Computed values

We ran r2SCAN on orthorhombic AlGaMn [#38] and found that its transport spin polarisation P$_t$ (negative for minority spin) is 0.00 %, its lowest Drude plasma frequency in any crystal direction is 1.97 eV, its maximum directional plasma frequency ω$_p$,max is 3.88 eV, its ρ$_{0λ}$ is 20.0 10⁻¹⁶ Ω m², its resistivity × electron MFP, best axis is 13.5 10⁻¹⁶ Ω m² and its worst-axis ρλ product is 44.5 10⁻¹⁶ Ω m². We ran r2SCAN on YIr3 [R-3m] and found that its transport spin polarisation P$_t$ (negative for minority spin) is 0.00 %, its lowest Drude plasma frequency in any crystal direction is 2.97 eV, its maximum directional plasma frequency ω$_p$,max is 3.39 eV, its ρ$_{0λ}$ is 14.7 10⁻¹⁶ Ω m², its resistivity × electron MFP, best axis is 13.3 10⁻¹⁶ Ω m² and its worst-axis ρλ product is 15.5 10⁻¹⁶ Ω m². We ran r2SCAN on Pr3Ni6Si2 [Im-3m] and found that its transport spin polarisation P$_t$ (negative for minority spin) is 0.00 %, its lowest Drude plasma frequency in any crystal direction is 1.34 eV, its maximum directional plasma frequency ω$_p$,max is 1.34 eV, its ρ$_{0λ}$ is 56.7 10⁻¹⁶ Ω m², its resistivity × electron MFP, best axis is 56.7 10⁻¹⁶ Ω m² and its worst-axis ρλ product is 56.7 10⁻¹⁶ Ω m². We ran r2SCAN on hexagonal Ni$_3$Lu$_2$Si [#194] and found that its transport spin polarisation P$_t$ (negative for minority spin) is 0.00 %, its lowest Drude plasma frequency in any crystal direction is 2.29 eV, its maximum directional plasma frequency ω$_p$,max is 4.16 eV, its ρ$_{0λ}$ is 21.5 10⁻¹⁶ Ω m², its resistivity × electron MFP, best axis is 13.8 10⁻¹⁶ Ω m² and its worst-axis ρλ product is 29.8 10⁻¹⁶ Ω m². We ran r2SCAN on orthorhombic CoFeZr [#74] and found that its transport spin polarisation P$_t$ (negative for minority spin) is 27 %, its lowest Drude plasma frequency in any crystal direction is 3.38 eV, its maximum directional plasma frequency ω$_p$,max is 3.64 eV, its ρ$_{0λ}$ is 13.3 10⁻¹⁶ Ω m², its resistivity × electron MFP, best axis is 12.7 10⁻¹⁶ Ω m² and its worst-axis ρλ product is 14.5 10⁻¹⁶ Ω m². When rhombohedral Ni$_9$Lu$_2$Nd [#166] is calculated with r2SCAN, the transport spin polarisation P$_t$ (negative for minority spin) is 15 %, the lowest Drude plasma frequency in any crystal direction is 2.72 eV, the maximum directional plasma frequency ω$_p$,max is 2.82 eV, the ρ$_{0λ}$ is 17.9 10⁻¹⁶ Ω m², the resistivity × electron MFP, best axis is 16.7 10⁻¹⁶ Ω m² and the worst-axis ρλ product is 18.6 10⁻¹⁶ Ω m². We ran r2SCAN on triclinic Co$_{13}$Fe$_2$ [#2] and found that its transport spin polarisation P$_t$ (negative for minority spin) is 68 %, its lowest Drude plasma frequency in any crystal direction is 6.48 eV, its maximum directional plasma frequency ω$_p$,max is 6.56 eV, its ρ$_{0λ}$ is 8.3 10⁻¹⁶ Ω m², its resistivity × electron MFP, best axis is 8.1 10⁻¹⁶ Ω m² and its worst-axis ρλ product is 8.5 10⁻¹⁶ Ω m². When Fe2Co3Ge [P-3m1] is calculated with r2SCAN, the transport spin polarisation P$_t$ (negative for minority spin) is 95 %, the lowest Drude plasma frequency in any crystal direction is 4.79 eV, the maximum directional plasma frequency ω$_p$,max is 5.48 eV, the ρ$_{0λ}$ is 15.3 10⁻¹⁶ Ω m², the resistivity × electron MFP, best axis is 13.7 10⁻¹⁶ Ω m² and the worst-axis ρλ product is 20.0 10⁻¹⁶ Ω m². We ran r2SCAN on tetragonal Ga$_4$CdRh$_5$ [#123] and found that its transport spin polarisation P$_t$ (negative for minority spin) is 0.00 %, its lowest Drude plasma frequency in any crystal direction is 4.13 eV, its maximum directional plasma frequency ω$_p$,max is 4.83 eV, its ρ$_{0λ}$ is 19.7 10⁻¹⁶ Ω m², its resistivity × electron MFP, best axis is 18.2 10⁻¹⁶ Ω m² and its worst-axis ρλ product is 23.6 10⁻¹⁶ Ω m². We ran r2SCAN on tetragonal Ir$_2$Hf [#141] and found that its transport spin polarisation P$_t$ (negative for minority spin) is 0.00 %, its lowest Drude plasma frequency in any crystal direction is 2.84 eV, its maximum directional plasma frequency ω$_p$,max is 5.48 eV, its ρ$_{0λ}$ is 11.5 10⁻¹⁶ Ω m², its resistivity × electron MFP, best axis is 8.7 10⁻¹⁶ Ω m² and its worst-axis ρλ product is 32.3 10⁻¹⁶ Ω m². We ran r2SCAN on D8m pentatungsten trisilicide and found that its transport spin polarisation P$_t$ (negative for minority spin) is 0.00 %, its lowest Drude plasma frequency in any crystal direction is 3.43 eV, its maximum directional plasma frequency ω$_p$,max is 3.73 eV, its ρ$_{0λ}$ is 15.9 10⁻¹⁶ Ω m², its resistivity × electron MFP, best axis is 15.2 10⁻¹⁶ Ω m² and its worst-axis ρλ product is 17.7 10⁻¹⁶ Ω m². When orthorhombic Ni$_3$Y$_4$Ge [#25] is calculated with r2SCAN, the transport spin polarisation P$_t$ (negative for minority spin) is 0.00 %, the lowest Drude plasma frequency in any crystal direction is 1.70 eV, the maximum directional plasma frequency ω$_p$,max is 3.45 eV, the ρ$_{0λ}$ is 20.4 10⁻¹⁶ Ω m², the resistivity × electron MFP, best axis is 15.5 10⁻¹⁶ Ω m² and the worst-axis ρλ product is 51.2 10⁻¹⁶ Ω m². We ran r2SCAN on monoclinic Al$_8$Fe$_3$ [#15] and found that its transport spin polarisation P$_t$ (negative for minority spin) is 0.00 %, its lowest Drude plasma frequency in any crystal direction is 1.18 eV, its maximum directional plasma frequency ω$_p$,max is 1.66 eV, its ρ$_{0λ}$ is 57.0 10⁻¹⁶ Ω m², its resistivity × electron MFP, best axis is 45.5 10⁻¹⁶ Ω m² and its worst-axis ρλ product is 78.8 10⁻¹⁶ Ω m². We ran r2SCAN on cubic Cu$_5$Sc [#216] and found that its transport spin polarisation P$_t$ (negative for minority spin) is 0.00 %, its lowest Drude plasma frequency in any crystal direction is 4.09 eV, its maximum directional plasma frequency ω$_p$,max is 4.09 eV, its ρ$_{0λ}$ is 12.5 10⁻¹⁶ Ω m², its resistivity × electron MFP, best axis is 12.5 10⁻¹⁶ Ω m² and its worst-axis ρλ product is 12.5 10⁻¹⁶ Ω m². When rhombohedral Co$_3$MnSi$_4$ [#146] is calculated with r2SCAN, the transport spin polarisation P$_t$ (negative for minority spin) is 96 %, the lowest Drude plasma frequency in any crystal direction is 0.34 eV, the maximum directional plasma frequency ω$_p$,max is 0.88 eV, the ρ$_{0λ}$ is 284.2 10⁻¹⁶ Ω m², the resistivity × electron MFP, best axis is 137.3 10⁻¹⁶ Ω m² and the worst-axis ρλ product is 611.5 10⁻¹⁶ Ω m². When hexagonal Al$_3$Pu [#194] is calculated with r2SCAN, the transport spin polarisation P$_t$ (negative for minority spin) is 0.00 %, the lowest Drude plasma frequency in any crystal direction is 1.27 eV, the maximum directional plasma frequency ω$_p$,max is 1.54 eV, the ρ$_{0λ}$ is 39.1 10⁻¹⁶ Ω m², the resistivity × electron MFP, best axis is 33.5 10⁻¹⁶ Ω m² and the worst-axis ρλ product is 42.6 10⁻¹⁶ Ω m². When Fe3Ni13 [Im-3m] is calculated with r2SCAN, the transport spin polarisation P$_t$ (negative for minority spin) is 76 %, the lowest Drude plasma frequency in any crystal direction is 6.16 eV, the maximum directional plasma frequency ω$_p$,max is 6.16 eV, the ρ$_{0λ}$ is 8.8 10⁻¹⁶ Ω m², the resistivity × electron MFP, best axis is 8.8 10⁻¹⁶ Ω m² and the worst-axis ρλ product is 8.8 10⁻¹⁶ Ω m². We ran r²SCAN+rVV10 on orthorhombic CuRh$_3$Pr$_4$ [#25] and found that its transport spin polarisation P$_t$ (negative for minority spin) is 0.00 %, its rms Fermi velocity is 4.46 10⁵ m/s, its lowest Drude plasma frequency in any crystal direction is 3.46 eV, its ρ$_{0λ}$ is 16.0 10⁻¹⁶ Ω m², its resistivity × electron MFP, best axis is 14.0 10⁻¹⁶ Ω m² and its worst-axis ρλ product is 20.2 10⁻¹⁶ Ω m².